Calculations on gaseous IrF3⁺ (doublet, cation of: iridium trifluoride) with ωB97M-V//ωB97X-D3(BJ) (remark: a ground state's spin is unsure) yield an electronic energy of the quartet relative to the doublet of 0.02 eV.

With r²SCAN, we obtain for an In atom (bonded to 5 O; 3.92 Å from the defect) at an O vacancy holding two H (charge 0; as two H on metals; the missing O was bonded to 2 In and 1 Ga; nearest metals Ga at 1.9 Å, In at 2.1 Å, In at 2.2 Å, Ga at 3.6 Å and In at 3.7 Å) in amorphous In-Ga oxide (In:Ga = 1:1) (remark: such values missed their lab check, which had only other elements; a learned potential made the glass; the sign means little, as η is near 1) a quadrupole coupling C_Q of ¹¹⁵In of 152 MHz and a field-gradient asymmetry η of 0.95.

Calculations on the removal of one surface atom as AlO(g) on initially bare RuAl(110), after adsorbing 4.0 O per nm² (1.00 nm² cell) with rev-vdW-DF2//r2SCAN+rVV10 (remark: not checked against measurements; an upper bound; r2SCAN+rVV10's magnetism here may be an artefact; this coverage is unstable against its neighbours, or a lower structure was missed) yield a removal energy (at the easiest site found, with any ligands taken from the surface) of 6.79 eV.

Calculations on a Cl atom (in Cl3W; bonded to W, and to 3 Mo of the surface) of the adsorbed product of the step WCl4* → WCl3* + Cl* (earlier: WCl5 dissociates at its bond to Cl) on clean Mo(110) (coverage 0.89 per nm²) with RPBE ΔSCF on r2SCAN+rVV10 geometries (remark: not checked against measurements; the product may have lower forms) yield a core-level Cl 2p3/2 binding-energy shift (relative to Cl bonded to H in gaseous HCl, after adding the adsorbate-free surface's work function) of -3.21 eV.

With rev-vdW-DF2, we obtain for N absorbed interstitially just under the (100) surface of Cu (1.7 N atoms/nm², most stable site up to 2.15 Å deep) (remark: this method missed its lab check on pure metals) an absorption energy (N taken from gaseous NH3 minus 3/2 H2, negative if exothermic) of 3.05 eV and an energy relative to N on the surface of 1.72 eV.

With ωB97M-V/SMD//B3LYP-D4, we obtain for the first intermediate in the aqueous oxidation of the Si-Si bond of SiH2(OH)-SiH2PH2 (a cluster model of phosphorus-doped silicon) by H2O2 (3 further explicit waters, etchant at 1 mol/L, multistep oxidation; at this point: adduct) a Si-Si Wiberg bond order (bond to the leaving group) of 0.89, an intrinsic atomic orbital charge on the central Si of 0.92 e and an intrinsic atomic orbital charge on the leaving Si of 0.30 e.

Calculations on the reaction Si-C + H2 → Si-H + H-C of one molecule with one Si-C bond in a-SiC:H with 42 at.% H (modeled as Si₄₀C₄₄H₆₀) (at one 1.89 Å bond picked as typical, with the attacked Si bonded to 4 C, and the leaving C to 2 H and 2 Si at angles of 105°, 107° and 115° to the bond) with r2SCAN+rVV10 (remark: the glass is a bond-switching model; the highest of 2 saddles) yield a zero-point correction to the transition-state energy (relative to the free gas and the empty glass) of 0.06 eV.

With PBEsol ΔSCF on r2SCAN+rVV10 geometries, we obtain for a surface Zn atom (bonded to 3 O, and to O of the adsorbate; 1.3 Å below the adsorbate-free surface's top heavy atom; Zn-O 1.96 to 1.98 Å, Zn-adsorbate O 2.06 Å) beside intact adsorbed acetic acid on (0001) face of wurtzite-structure ZnO after hydroxylation, carrying 5.6 OH bridges per nm² (coverage 0.92 per nm²) (remark: the slab has an unscreened polarization field; the slab's own field lowers the top's lines by roughly 0.2 eV against the substrate's; at best metastable, as a reacted form is lower; a bond of the surface opens) a core-level Zn 2p3/2 binding-energy shift (relative to the substrate's own line) of 0.35 eV.

Calculations on the protolytic cleavage of a ligand from WF₆ by (CH₃)₃CNH₂ yielding W((CH₃)₃CNH)F₅ and HF in the gas phase with transition-state theory with Eckart tunneling on ωB97M-V//ωB97X-D3(BJ) (remark: this method missed its lab check on rates) yield a log10 of the rate constant in cm³ molecule⁻¹ s⁻¹ (100 °C, high-pressure limit) of -28.3, a log10 of the rate constant in cm³ molecule⁻¹ s⁻¹ (200 °C, high-pressure limit) of -25.5, a log10 of the rate constant in cm³ molecule⁻¹ s⁻¹ (300 °C, high-pressure limit) of -23.7 and a log10 of the rate constant in cm³ molecule⁻¹ s⁻¹ (400 °C, high-pressure limit) of -22.4.

Calculations on the vacancy left by removing one Ni atom from the Al/Ni-terminated (110) surface of CsCl-type NiAl (ideal cut) with RPBE + transition-state theory with r2SCAN vibrations (remark: the same calculation in r2SCAN missed its lab check on pure metals' adatoms) yield a log10 of the defect's own diffusion coefficient in cm²/s at 300 °C (across [001]) of -15.7, a log10 of the surface mass-transport diffusivity δD in cm³/s at 100 °C (across [001], stoichiometric crystal) of -40.7, a log10 of the surface mass-transport diffusivity δD in cm³/s at 300 °C (across [001], stoichiometric crystal) of -29.8 and a log10 of the surface mass-transport diffusivity δD in cm³/s at 400 °C (across [001], stoichiometric crystal) of -26.8.

With scalar-relativistic ωB97M-V, we obtain for the Fe–I pair (neutral atoms, isolated) (lowest electronic state found, relative to the separate atoms) (remark: not checked against measurements) an interaction energy (2.2 Å apart) of -2.126 eV.

Calculations on monoclinic (P21/c) HfO2 with Yb on 12.5% of the cation sites and compensating vacancies on 3.12% of the O sites (stress-free, one quasi-random Hf28Yb4O62 cell) with r2SCAN+rVV10 yield a mean Born effective charge of Yb of 3.81 e, a mean Born effective charge of Hf of 5.06 e and a mean Born effective charge of O of -2.53 e.